Simulation summary

Formula & Space group & Theory & Result \\
\hline
Ca₃Al₃SbSi₂O₁₄ & P321, no. 150 & DFT (r2SCAN) & position of the hole polaron level relative to the valence band edge 2.78 eV; self-trapping energy for holes 1.22 eV \\
Ba₂PtTe (barium platinum telluride) & Fm-3m, no. 225 & DD-r²SCANH with spin-orbit coupling & calculated Eg 1.6 eV \\
BiMg₄Al₃Cr₄S₁₆ & P2/m, no. 10 & DFT (r2SCAN) & mass density 3.35 g/cm3; formation energy with respect to competing phases 34 meV per atom; E_coh 4.11 eV/atom \\
SO₃ & P2₁/c, no. 14 & hybrid DFT (HSE06) & calculated minimum vertical gap between the valence and conduction bands 7.59 eV \\